* In2B2N3As (Pmm2, #25): DFT-PBEsol (remark: without LO-TO splitting) highest optical phonon frequency at Γ 886 cm⁻¹
* CuAl3 (C2/c, #15): DFT-PBEsol resistivity ρ at 300 K 5 μΩ-cm
* RbCsAuBi (Ama2, #40): r2SCAN+D3(BJ)-ATM formation energy per atom -0.5 eV atom⁻¹
* Ag3TaS3Se (R3m, #160): PET-OMat-S (machine-learned potential) (remark: without LO-TO splitting) highest optical phonon frequency at Γ 384 cm⁻¹
* Hf2TiGeC4 (P3m1, #156): PET-MAD-S 1.6 (machine-learned potential) minimum optical phonon frequency ω_min at the Γ point (imaginary modes negative) 60.32 cm⁻¹, directionally averaged lattice thermal conductivity κL at 300 K 34.17 W/mK, κL perpendicular to c at 300 K 45.36 W/mK, κL along the c axis at 300 K 11.79 W/mK, κl,avg (300 K, no isotope scattering) 37.06 W/mK
* Sn3MoS6Se2 (P3m1, #156): DFT (LDA) density of states within about 0.4 eV of the Fermi energy 0.239 states/eV per atom
* ScZrN (P3m1, #156): DFT (r2SCAN) bulk resistivity × MFP, basal plane 17.10 10⁻¹⁶ Ω m², bulk resistivity × MFP, c direction 27.18 10⁻¹⁶ Ω m²
* HfPdGa2 (P4/mmm): DFT (LDA) computed band gap Eg 0.0 eV
* PtPdGe4 (P4/mmm, #123): AM05 density of states within about 0.2 eV of the Fermi energy 0.389 states/eV per atom
* Zr2Ru (P-3m1, #164), lattice parameters set to Ta2Ru values: TPSS computed band gap Eg 0.0 eV
* SrCa2Te3 (P-3m1): DFT (r2SCAN) average volume per atom 34 Å³/atom
* CdInSbTe (R3m): hybrid DFT (HSE06) formation energy per atom -0.4 eV atom⁻¹
* CrTiWN3 (P3m1, #156): PET-OMat-S (machine-learned potential) bulk elastic modulus 237 GPa
* In7P6As (R3m): DFT (r2SCAN) directionally averaged hole effective mass (harmonic mean) 0.181 m_e
* AgVGe (P4/nmm, #129): hybrid DFT (HSE06) density of states within about 0.2 eV of the Fermi energy 0.441 states/eV per atom
* Zn4CdS2Te3 (Cm, #8): PET-MAD-S 1.6 (machine-learned potential) G_VRH 24.54 GPa, isotropic Young's modulus in the Voigt–Reuss–Hill (VRH) scheme 63.69 GPa, highest Γ-point phonon frequency of the simulation cell 301.1 cm⁻¹, mixing energy relative to Cd5S2Te3 and Zn5S2Te3 in the Imm2 structure -2.270 meV atom⁻¹, polycrystalline Poisson's ratio ν (Hill average) 0.298, vL (polycrystal) 4.022 km s⁻¹
* WPd3In2 (P4/mmm): AM05 formation energy per atom -0.2 eV atom⁻¹
* TiTa2C2 (Immm, #71): hybrid DFT (HSE06) minimum optical phonon frequency ω_min at the Γ point (imaginary modes negative) 154.7 cm⁻¹
* Mo2ReSSe5 (Cm, #8), (001) biaxial strain, ε∥ = -2.4%, ε⊥ = 0: rVV10 minimum optical phonon frequency ω_min at the Γ point (imaginary modes negative) 61.51 cm⁻¹
* HgZn3S2Te2 (P3m1): MACE-MPA-0 (machine-learned potential) minimum optical phonon frequency ω_min at the Γ point (imaginary modes negative) 20.08 cm⁻¹
* PbPtS3Se (C2/m, #12), lattice parameters set to SnPtS3Se values: hybrid DFT (HSE06) computed band gap Eg 0.6 eV
* CuHf2Sb3 (P-4m2, #115): DFT-PBEsol bulk elastic modulus 107 GPa
* ScIn2N3 (P-3m1, #164), (0001)-plane biaxial strain: -0.5%: DFT-PBEsol energy difference ΔE with respect to the unstrained lattice 0.889 meV atom⁻¹, mean in-plane stress (negative in compression) -2.144 GPa
* Sc2AlF9 (P-3m1, #164), (0001)-plane biaxial strain: -0.8%: DFT-PBEsol average volume per atom 15 Å³/atom
* L1₂-ordered Pt3Ag: DFT-PBEsol (remark: doubtful) density of states within about 0.2 eV of the Fermi energy 0.915 states/eV per atom
* Na2ScInCl6 (R3): DFT-PBEsol computed band gap Eg 2.6 eV
* NaAsSe3 (C2/m): hybrid DFT (HSE06) computed band gap Eg 1.8 eV
* MgY3O (Pm-3m, #221): DFT (LDA) polycrystalline Poisson's ratio ν (Hill average) 0.226, vL (polycrystal) 5.588 km s⁻¹, aggregate shear-wave velocity VS 3.325 km s⁻¹, Debye characteristic temperature from elastic data 396.5 K
* Lu4Pd3PtP4 (Fmm2, #42): hybrid DFT (HSE06) computed band gap Eg 0.0 eV
* MgSnN2 (I-42d): DFT-PBEsol G_VRH 59.24 GPa, isotropic Young's modulus in the Voigt–Reuss–Hill (VRH) scheme 154.1 GPa, stiffness matrix element C11 167.1 GPa, stiffness matrix element C12 103.8 GPa, stiffness matrix element C13 111.6 GPa
* Co5Al4Ge (P4/mmm): r2SCAN+rVV10 density of states within about 0.2 eV of the Fermi energy 0.355 states/eV per atom, spin polarization P close to the Fermi level 54.25 %, largest atomic spin magnetic moment 0.780 Bohr magnetons
* MgAu4Sn (F-43m, #216): hybrid DFT (HSE06) average volume per atom 20 Å³/atom